{"compound": "Pb3HfF10", "space_group": "Pmmm", "method": "BLYP", "remark": "doubtful", "harmonic mean of the directional hole effective masses [m₀]": 1.797}
{"compound": "W2MoO9", "space_group": "Cmmm", "system": "+1.5% biaxial strain in the (001) plane", "method": "GGA-PBEsol", "remark": "doubtful: the gap is so narrow that the bands may be inverted", "harmonic mean of the directional hole effective masses [m₀]": 1.877}
{"compound": "w-aluminum nitride", "system": "uniaxially strained by -0.8% along [0001]", "method": "PBEsol+D3", "harmonic mean of the directional hole effective masses [m₀]": 0.639, "strain energy [meV per atom]": 0.640, "uniaxial normal stress (compression negative) [GPa]": -2.474}
{"compound": "hexagonal cesium calcium bromide", "space_group": "#194", "method": "DFT-LDA", "harmonic mean of the directional hole effective masses [m₀]": 0.885}
{"compound": "triclinic Ga1 In1 N10 Sc8", "space_group": "#2", "method": "GGA-PBE", "harmonic mean of the directional hole effective masses [m₀]": 0.480}
{"compound": "MnCoF4", "space_group": "Cmm2", "system": "+1.6% uniaxial strain along [010]", "method": "GGA-PBE", "remark": "doubtful", "harmonic mean of the directional hole effective masses [m₀]": 6.914}
{"compound": "half-Heusler ZrPtSn", "method": "DFT-LDA", "harmonic mean of the directional hole effective masses [m₀]": 0.442}
{"compound": "monoclinic Bi1 Sb1 Se3", "space_group": "#5", "method": "r²SCAN", "harmonic mean of the directional hole effective masses [m₀]": 0.627}
{"compound": "monoclinic antimony telluroiodide", "space_group": "#14", "method": "r2SCAN+D3(BJ)", "remark": "doubtful", "harmonic mean of the directional hole effective masses [m₀]": 0.571}
{"compound": "LaCuSTe", "space_group": "P21/c", "method": "PBE+D3", "harmonic mean of the directional hole effective masses [m₀]": 0.324}
{"compound": "cubic C6 Cs2 Ir1 Li1 N6", "space_group": "#225", "system": "under biaxial strain of +3.6% in the (001) plane", "method": "DFT-LDA", "remark": "doubtful", "harmonic mean of the directional hole effective masses [m₀]": 2.253}
{"compound": "TaVMoO8", "space_group": "Cm", "system": "at 7.5 GPa", "method": "GGA-PBEsol", "harmonic mean of the directional hole effective masses [m₀]": 2.102}
{"compound": "tetragonal Ba1 Hf2 O6 Sn1", "space_group": "#123", "method": "GGA-PBE", "remark": "doubtful", "harmonic mean of the directional hole effective masses [m₀]": 0.861}
{"compound": "orthorhombic Mo3 S8 W1", "space_group": "#25", "system": "under biaxial strain of +2.4% in the (010) plane", "method": "PBE+D3(BJ)", "harmonic mean of the directional hole effective masses [m₀]": 0.610, "strain energy [meV per atom]": 16.29, "average in-plane normal stress (+ tensile, − compressive) [GPa]": 6.290}
{"compound": "TiOF2", "space_group": "P4/mmm", "system": "at 3 GPa", "method": "GGA-PBEsol", "harmonic mean of the directional hole effective masses [m₀]": 0.520}
{"compound": "ilmenite cadmium titanate", "method": "DFT-LDA", "remark": "doubtful", "harmonic mean of the directional hole effective masses [m₀]": 1.378}